First-principles data

Crystal, Symmetry, Theory, Remark, Result
NiCu, Amm2, HSE, doubtful, formation energy from the elements 0.0 eV atom⁻¹
MgSc3Ag2, P4/mmm, HSE, -, V/N 21 Å³/atom
SrScAu2Ga2, P-3m1, LDA+U, -, calculated band gap Eg 0.0 eV
Sr3Al2P4, C2/c, MS-B86bl, -, calculated band gap Eg 1.6 eV